PET-OMat-S (machine-learned potential) gives Ti substituting for Sc (next to 6 S) in Sc4SeS3 [Pm-3m] (1 in 16) a ΔE_sub of 1.46 eV. MACE-MPA-0 (machine-learned potential) gives Fe replacing Co in cubic Pt3Co [Pm-3m] (site fraction 1/8) a ΔE_sub of -0.62 eV. LDA predicts that C substituting for O (4-fold site) in Ca5Ir3O12 [P-62m] (1 in 24) (remark: doubtful: it includes the strain energy of another functional's geometry) has a ΔE_sub of 4.99 eV. BEEF-vdW gives W replacing Ta (site 4 of 5) in orthorhombic MoTa7 [Pmmm] (site fraction 1/28) (remark: doubtful: it includes the strain energy of another functional's geometry) a ΔE_sub of -0.06 eV. vdW-DF-C09 gives Ir replacing Hf in tetragonal HfCo2Si2 [I4/mmm] (site fraction 1/5) (remark: doubtful: it includes the strain energy of another functional's geometry) a ΔE_sub of 3.52 eV. HSE06 predicts that In replacing Si in orthorhombic Ti5Ge2Si [Fmmm] (site fraction 1/4) has a ΔE_sub of 1.72 eV. r2SCAN predicts that In replacing Ga in monoclinic GaZn2AgSe4 [Pm] (site fraction 1/4) has a ΔE_sub of -0.09 eV. PBEsol predicts that C replacing As (site 3 of 5) in monoclinic Ga4In4P3As5 [Pm] (site fraction 1/10) (remark: doubtful) has a ΔE_sub of 2.60 eV. PBEsol gives Cu replacing Ga in tetragonal Ga4InRhY [P4/mmm] (site fraction 1/16) a ΔE_sub of 0.69 eV. r2SCAN gives Co substituting for Cu (site 2 of 3) in Ca2Cu4AlGe3 [C222] (1 in 12) a ΔE_sub of 0.09 eV. r²SCAN+SOC predicts that As replacing Ge in hexagonal Ni2BaGe [P63/mmc] (site fraction 1/8) (remark: doubtful: it includes the strain energy of another functional's geometry) has a ΔE_sub of -0.48 eV. r2SCAN predicts that Hf replacing Ni (site 1 of 2) in rhombohedral Ni4SrO8 [R-3m] (site fraction 1/8) (remark: doubtful: it includes the strain energy of another functional's geometry) has a ΔE_sub of -7.64 eV.